{"compound": "YTaN2 (yttrium tantalum nitride)", "space_group": "R-3m", "method": "DFT-r2SCAN", "bulk modulus K [GPa]": 253}
{"compound": "Ta3Ge2 (tantalum germanide)", "space_group": "P4/mbm", "method": "DFT-r2SCAN", "total magnetic moment per atom [μB per atom]": 0.0}
{"compound": "Au4Al intermetallic", "space_group": "P213", "method": "DFT-r2SCAN", "formation energy from the elements [eV/atom]": -0.2}
{"compound": "SrPtGe3 (strontium platinum germanide)", "space_group": "I4mm", "method": "DFT-r2SCAN", "bulk modulus K [GPa]": 89}
{"compound": "pyrochlore Nd2Tc2O7", "method": "DFT-r2SCAN", "D_calc [g cm⁻³]": 6.94, "energy relative to competing phases [meV/atom]": -55}
{"compound": "LaN (lanthanum nitride)", "space_group": "I4mm", "method": "DFT-r2SCAN", "formation energy from the elements [eV/atom]": -1.5, "experimental value": "LaN (Fm-3m): formation enthalpy -301.7 kJ/mol, or -1.5633 eV/atom (298 K)"}
{"compound": "La2Pd2Ge", "space_group": "C2/c", "system": "(31-1) surface", "method": "DFT-r2SCAN", "surface energy [J m-2]": 1.0}
{"compound": "skutterudite Sn3Ir2Te3", "space_group": "R-3", "method": "r2SCAN+rVV10", "D_calc [g cm⁻³]": 9.08, "energy relative to competing phases [meV/atom]": -74, "energy of cohesion [eV/atom]": 4.59}
{"compound": "NiAu3 intermetallic", "space_group": "P4/mmm", "method": "DFT-r2SCAN", "bulk modulus K [GPa]": 162}
{"compound": "ordered Hf0.5Zr0.5O2", "space_group": "P21", "method": "DFT-HSE06", "theoretical direct band gap [eV]": 5.85}
{"compound": "TaTeS", "space_group": "P3m1", "method": "r2SCAN+rVV10", "modulus of elasticity in shear [GPa]": 28, "modulus of elasticity in tension [GPa]": 68}
{"compound": "monoclinic ZnSiO3 pyroxene(100)", "method": "r2SCAN+rVV10", "surface energy [J m-2]": 1.2}
{"compound": "SrIrGe3 (strontium iridium germanide)", "space_group": "I4mm", "system": "(100)-oriented surface", "method": "DFT-r2SCAN", "vacuum work function [eV]": 3.9}
{"compound": "Sc2Si2O7(10-1)", "space_group": "P21/c", "method": "DFT-r2SCAN", "surface energy [J m-2]": 1.2}
{"compound": "Ca2Pd5Au12 intermetallic", "space_group": "R-3m", "system": "(10-11)-oriented surface", "method": "DFT-r2SCAN", "remark": "on (10−11), with the saddle 0.12 eV below the gas", "dissociative adsorption barrier of gas-phase H2 (r2SCAN) [eV]": 0}
{"compound": "Sr3MnTi2O9 (strontium manganese titanium oxide)", "space_group": "P-3m1", "method": "r2SCAN+U", "D_calc [g cm⁻³]": 5.32, "energy relative to competing phases [meV/atom]": -1}